- vacuum-separated HfO2 (110) slab containing 8 cation planes and constructed from the cubic structure (space group Fm-3m), adsorbate density 2 H2O/36 Å² on each face: one-shot HSE06 on r2SCAN+rVV10 orbitals and geometries (remark: not checked against measurements; the film left that phase as it relaxed, and what it became depends on the search) slab energy in excess of the bulk crystal and free H2O at 0 K, divided by the total area of both surfaces -0.421 J m-2, energy with respect to the bulk monoclinic (P21/c) phase and isolated H2O at 0 K 120.2 meV per cation
- Ir [Fm-3m], interstitial P diffusion: RPBE on rescaled r2SCAN geometries (remark: not checked against measurements; the small cell strains the interstitial, raising its energy; the small cell strains the saddle, raising its energy) Em (3D diffusion, without ZPE) 2.14 eV, 3D diffusion barrier with r2SCAN zero-point correction 2.12 eV
- wurtzite InN, Cr atom occupying an In lattice site: r2SCAN number of singly occupied orbitals in the +3 charge state 0.0, number of singly occupied orbitals in the +2 charge state 1, number of singly occupied orbitals in the +1 charge state 2, Cr local moment for q = +2 (PAW sphere) 1.02 μB, Cr local moment for q = +1 (PAW sphere) 1.81 μB
- a-InGaZnO (In:Ga:Zn = 3:2:1), O atom (bonded to 2 In and 1 Ga; 3.34 Å from the defect) at interstitial H (charge -1; as a hydroxyl; nearest metals Zn at 2.3 Å, Ga at 2.5 Å, In at 2.7 Å, In at 2.7 Å and In at 2.7 Å): r2SCAN (remark: not checked against measurements; a learned potential made the glass; it may ionize in a larger cell; metals trap two of the electrons, and in HSE06 such forms are almost never as stable as charge +1; includes a lasting rearrangement of the glass; without the cell's charged background, about 0.2 eV higher per unit of positive charge; with the core hole its sign may differ) initial-state O 1s binding energy relative to the average for oxygen in the defect-free film 0.05 eV, O 1s binding energy shift in the initial-state approximation, relative to the same atom without the defect -0.07 eV
- amorphous SiO2 with 4.1 OH per nm², B atom (in BCl; bonded to Cl, and to 2 O of the surface) of the adsorbed product of the step O-H* + O-BCl2* → (O)2BCl* + HCl (earlier: BCl3 binds at O-H and loses Cl as HCl), coverage 0.69 per nm²: r2SCAN on r2SCAN+rVV10 geometries (remark: one small patch, and a learned potential made the glass; the surface is metastable, as it has a lower form; the product may have lower forms) Q_Bader of B (ground state) 2.31 e, Bader charge on B in the core-hole state, including the charge of the hole 1.72 e, increase in the adsorbate's Bader electron population with the core hole (an overestimate of the charge transfer) 0.80
- transition state for gas-phase oxidative addition of SiH4 to RhCl3 to give RhH(SiH3)Cl3, singlet PES, step 1/2: ωB97X-D3(BJ) Si–H distance (bond broken in the reaction) 1.55 Å, Mayer bond order (MBO) of the Si–H bond cleaved during the reaction 0.59, Rh–Si distance (bond formed in the reaction) 2.83 Å, Mayer bond order for the rhodium–silicon bond established in the course of the reaction 0.27, Rh–H distance (bond formed in the reaction) 1.74 Å, Mayer bond order for the rhodium–hydrogen bond established in the course of the reaction 0.34
- Ge–N bond cleavage in Ge(OH)3-NH2 (a cluster model of an oxidized germanium nitride surface) by HF2⁻ in aqueous solution, extra explicit waters: 3, etchant: 1 M, mechanism: associative: ωB97M-V/C-PCM//B3LYP-D4 (remark: this method missed its lab check) ΔG(separated reactants → reactant complex) at 25 °C 21.1 kJ/mol, Gibbs free energy of the first transition state (Ge-F bond formation) relative to the separated reactants at 25 °C 34.9 kJ/mol, ΔG of the first intermediate (adduct) vs. separated reactants at 25 °C -23.6 kJ/mol, ΔG of TS2 vs. separated reactants (Ge–F formation, 25 °C) 4.0 kJ/mol, Gibbs free energy of the second intermediate (adduct) relative to the separated reactants at 25 °C -33.3 kJ/mol, relative Gibbs energy of TS3 (Ge-N scission, 25 °C, separated reactants = 0) -7.3 kJ/mol
- Ag in place of one Si atom in the top plane of the Si-terminated tetragonal MoSi2(112) surface: rev-vdW-DF2 Δz of Ag from the topmost clean-surface atoms (positive outward) 0.48 Å, deviation of the silver atom from the regular lattice position 0.53 Å, shortest Ag–Si distance 2.67 Å, shortest Ag–Mo distance 2.84 Å, partial charge on Ag from Bader analysis -0.08 e, maximum displacement of the host atoms 0.25 Å
- aqueous scission of the silicon–oxygen bond in Si(OH)2F-OSi(OH)3 (a molecular model for SiO2) by H3PO4 in the presence of H3O⁺, 1 M pre-complexed etchant, +3 explicit H2O, associative route: PBE0-D3(BJ)/SMD//B3LYP-D4 (remark: this method missed its lab check) ΔG(separated reactants → reactant complex) at 25 °C -7.2 kJ/mol, Gibbs free energy of the first transition state (Si-O bond formation) relative to the separated reactants at 25 °C 40.6 kJ/mol, ΔG of the first intermediate (adduct) vs. separated reactants at 25 °C 27.2 kJ/mol, free energy of the hydrogen-transfer transition state TS2 with respect to the isolated reactants at 25 °C 50.7 kJ/mol, Gibbs free energy of the second intermediate (adduct) relative to the separated reactants at 25 °C 45.9 kJ/mol, relative Gibbs energy of TS3 (Si-O scission, 25 °C, separated reactants = 0) 46.7 kJ/mol
- wurtzite GaN with La on 41.7% of the cation sites, stress-free, one quasi-random Ga28La20N48 cell: HSE06 (remark: not checked against measurements) piezoelectrically stiffened longitudinal sound velocity along the c axis 5.55 km s⁻¹
- the gas-phase reaction Hf(NHMe)4 → Hf(NHMe)3 + NHMe: a collision-limit estimate on r2SCAN-D4//PBE0-D3(BJ) (remark: not checked against measurements) maximum possible log10 k∞ at 200 °C, k∞ in s⁻¹ -22.9, maximum possible log10 k∞ at 300 °C, k∞ in s⁻¹ -15.6, maximum possible log10 k∞ at 400 °C, k∞ in s⁻¹ -10.5
- Sn_Ga with added H near the a-Al2O3/a-InGaZnO4 interface, 2.5 Å from interface 1 on the amorphous InGaZnO4 side: HSE06 (remark: one site in one model; one charge is only metastable; the glass itself may hold the carrier; includes a wider rearrangement of the stack; this method missed its lab check) thermodynamic charge-state transition energy (+2/0) measured from the valence band top of amorphous InGaZnO4 3.41 eV
- Ga2Se3 (monolayer, structure type α-In2Se3), with +4% biaxial strain applied, after relaxing an initially polar structure, 4-fold metal sites below 6-fold metal sites: HSE06 on r2SCAN+rVV10 geometries (remark: not checked against measurements; another form is lower than the polar one) Ev relative to the top-surface vacuum level (maximum at k = 0.38 × ΓM from Γ) -6.884 eV, EC(Γ) − E_vac,top -5.362 eV
- H_i near the a-HfO2/a-InGaZn4O7 interface, 6.4 Å from interface 2 in a-InGaZn4O7, bonded to 1 O for q = +1 and to 1 Ga for q = -1: HISS (remark: one site in one model; one charge is only metastable; the same calculation in HSE06 missed its lab check) thermodynamic charge-state transition energy (+1/0) measured from the valence band top of amorphous InGaZn4O7 6.15 eV
- a-InGaZnO (In:Ga:Zn = 4:1:1), O atom (bonded to 4 In; 3.84 Å from the defect) at interstitial H (charge +1; as a hydroxyl; nearest metals Zn at 2.3 Å, In at 2.6 Å, Ga at 2.7 Å, In at 2.7 Å and In at 2.9 Å): r2SCAN (remark: not checked against measurements; a learned potential made the glass; includes a lasting rearrangement of the glass; without the cell's charged background, about 0.2 eV higher per unit of positive charge; with the core hole its sign may differ) initial-state O 1s binding energy relative to the average for oxygen in the defect-free film 0.41 eV, O 1s binding energy shift in the initial-state approximation, relative to the same atom without the defect 0.23 eV
- free-standing (100) film of 7 cation layers cut from body-centred tetragonal (P42/mnm) GaN, orientation given in the axes of a 5.5 × 5.5 × 3.2 Å cell, both faces clean: one-shot HSE06 on r2SCAN+rVV10 orbitals and geometries (remark: not checked against measurements; the k-mesh can miss a band edge) mean IE of the two faces 6.39 eV, χ (mean of both faces) 3.29 eV, calculated band gap (counting any surface states) 3.10 eV
- sapphire (Al2O3), W at an interstitial site, charge +1, spin 1/2, about Ci symmetry, nucleus: Al with 6 O at 1.83 to 2.01 Å, 2.86 Å from the atom with the most spin, mean of 2 alike: HSE06 (remark: the sign means little, as η is near 1) ²⁷Al CQ -2.96 MHz, asymmetry parameter of the electric-field-gradient (EFG) tensor 0.98
- vacancy-compensated Sc-doped ZrO2 (monoclinic, P21/c) with 6.25% Sc on cation sites and 1.56% vacancies on O sites, polar-phase (111) in-plane lattice, ε∥ = 0%, this phase in its lowest-energy epitaxial orientation, single quasirandom Zr30Sc2O63 supercell: HSE06 on r2SCAN+rVV10 geometries (remark: not checked against measurements; the monoclinic phase is strongly distorted) shift of the highest occupied level from its position in the polar Pca2_1 film, using anion alignment -0.17 eV, lowest unoccupied level relative to that of the polar Pca21 film, aligned at the anions 0.13 eV
- Al0.67Sc0.33N in the NaCl (B1) structure containing 16.7% lanthanum on the metal sites, zero stress, one Al24Sc16La8N48 special quasirandom structure (SQS): r2SCAN+rVV10 effective coordination of N atoms 4.1, mean bond distance of N to its bonded neighbours 2.087 Å
- Ga2O3 in the amorphous phase, Ga atom (bonded to 5 O; 3.49 Å from the defect) at an O vacancy (charge 0; the missing O was bonded to 3 Ga; nearest metals Ga at 1.5 Å, Ga at 1.7 Å, Ga at 2.2 Å, Ga at 3.3 Å and Ga at 3.5 Å): r2SCAN (remark: not checked against measurements; a learned potential made the glass; with the core hole its sign may differ) initial-state Ga 1s binding energy relative to the average for gallium in the defect-free film 0.53 eV, Ga 1s binding energy shift in the initial-state approximation, relative to the same atom without the defect 0.05 eV
- Pca21-phase ZrO2 doped with 3.12% Y and 3.12% Sc (cation-site basis) and containing 1.56% compensating O vacancies (O-site basis), unstressed, a single quasi-random Zr30YScO63 supercell, uniform P reversal in which polar and spacer layers trade places: r2SCAN+rVV10 V‡ per cation site 34.12 Å³, calculated band gap (at the transition state) 4.11 eV
- Ge(100)-(2×1), with one H on each dimer atom, reaction Ge-H* + PCl3 → Ge-Cl* + PHCl2, 1.28 nm² cell: HSE06-D3(BJ)//r2SCAN+rVV10 (remark: r2SCAN+rVV10 missed its lab check on barriers) activation energy from the adsorbed state 1.23 eV, TS energy relative to separated reactants 0.75 eV
- surface reaction HfBr3_ads → HfBr2_ads + Br_ads on HfN(100), Hf/N termination: rev-vdW-DF2 (remark: this method puts whole depositions too far uphill; the program warned about an electronic state) reaction energy E_rxn, non-interacting separate adsorbates -0.12 eV
- ferroelectric LiNbO3 [R3c], Mg atom occupying a Nb lattice site, each chemical potential set to the energy per atom of the pure element: r2SCAN with HSE06 band edges (remark: not checked against measurements) energy of defect formation with the Fermi level at the gap centre 4.79 eV, defect charge state q (EF at midgap) -3 e
- one tantalum atom on an unsupported 1T-phase TiS2 monolayer with one sulfur vacancy on the upper side, as adsorbed, incident from above: r2SCAN+rVV10 (remark: this method missed its lab check; the atom pulls one of the sheet's from its place) height above the mid-plane of the sheet 2.23 Å
- hydrogenated amorphous silicon nitride (SiN:H) with 20% H (modelled as Si44N62H26), reaction Si-H + HBr → Si-Br + H2 of one molecule with one Si-H bond, at one 1.48 Å bond picked for a low product, with the attacked Si bonded to 1 H and 3 N, and the leaving H to 1 Si, before the molecule comes: r2SCAN+rVV10 (remark: the glass is a bond-switching model) Bader charge on the attacked Si atom 2.96 e, Bader charge on the leaving H atom -0.66 e
- amorphous In-Ga-Zn oxide (In:Ga:Zn = 3:1:2), Zn atom (bonded to 5 O; 3.42 Å from the defect) at an O vacancy holding one H (charge -1; as H on metal; the missing O was bonded to 2 In and 1 Ga; nearest metals In at 2.0 Å, In at 2.3 Å, Ga at 2.4 Å, Ga at 3.0 Å and Zn at 3.5 Å): LAK on r2SCAN geometries (remark: such values missed their lab check; a learned potential made the glass; metals trap two of the electrons, and in HSE06 such forms are almost never as stable as charge +1) electric quadrupole interaction constant C_Q(⁶⁷Zn) 28.4 MHz
- gaseous HfCp(NMe2)3: PBE0-D3(BJ) molecular dipole 0.19 D, E_HOMO -5.57 eV, calculated HOMO/LUMO gap, ΔEH-L 5.29 eV, zero point energy 862.3 kJ/mol, standard molar entropy at 298 K 610 J/(mol K), strongest IR band position (harmonic) 2964 cm^-1
- 5-layer stack of BN in Ab Bc Ab Ca Ab stacking, stacking order: bottom → top, anions: uppercase: HSE06 on r2SCAN+rVV10 geometries (remark: not checked against measurements) CB edge position (M point) vs. top vacuum level -0.999 eV, contribution of layer 1 from the bottom to the conduction band minimum 8 %, contribution of layer 2 from the bottom to the conduction band minimum 46 %, contribution of layer 3 from the bottom to the conduction band minimum 28 %, contribution of layer 4 from the bottom to the conduction band minimum 14 %, contribution of layer 5 from the bottom to the conduction band minimum 3 %
- reaction GaH(OH)2(g) + e⁻ → Ga(OH)2⁺(g) + H(g) + 2e⁻: B2GP-PLYP-D3(BJ)//ωB97X-D3(BJ) (remark: not checked against measurements) thermodynamic energy threshold E_thr at 0 K 11.06 eV
- Si-I, Zr at an interstitial site, charge +2, spin 1, about C3v symmetry, nucleus: Si with 4 Si at 2.33 to 2.36 Å, 4.85 Å from the atom with the most spin, mean of 3 alike: r2SCAN on HSE06 geometries (remark: the isotropic part lacks core polarization) isotropic part of the ²⁹Si hyperfine tensor -11.1 MHz, anisotropic HF interaction constant b for ²⁹Si (defined by A∥ = a + 2b) -0.75 MHz
- substitutional F at the O site in low-density amorphous InGaZnO4 (ρ = 5.53 g/cm³), EF = EC, μ = ½E(F2) and ½E(O2), site with original d(O–Ga) = 1.81 Å, d(O–Zn) = 1.92 Å, d(O–In) = 2.13 Å: HISS (remark: a learned potential made the glass; not checked against measurements; one site in one model) defect formation energy, q = +1 -0.03 eV, defect formation energy, q = -1 0.02 eV